DFT results

Compound  Space group  Theory  Result
Hf$_2$Be$_{17}$  R$\bar{3}$m, no. 166  r²SCAN  second-order elastic constant C$_{11}$ 340 GPa; second-order elastic constant C$_{12}$ 40.1 GPa; second-order elastic constant C$_{13}$ 21.0 GPa; second-order elastic constant C$_{33}$ 360 GPa; second-order elastic constant C$_{44}$ 158 GPa; second-order elastic constant C$_{14}$ -4.5 GPa
Sr$_5$CrN$_5$  C2/m, no. 12  r²SCAN  second-order elastic constant C$_{44}$ 15.0 GPa; second-order elastic constant C$_{55}$ 26.3 GPa; second-order elastic constant C$_{66}$ 37.8 GPa; second-order elastic constant C$_{15}$ 1.1 GPa; second-order elastic constant C$_{25}$ -2.5 GPa; second-order elastic constant C$_{35}$ 7.3 GPa